Calculated properties

| crystal | case | theory | remark | segregation energy from a substitutional site in bulk Cu (negative if bound) [eV] |
|---|---|---|---|---|
| Al segregated at the Σ5 (310)[001] symmetric tilt grain boundary in fcc Cu | substituting for Cu 2.7 Å from the boundary plane, one solute atom per 0.81 nm² | r²SCAN | this method missed its lab check | -0.02 |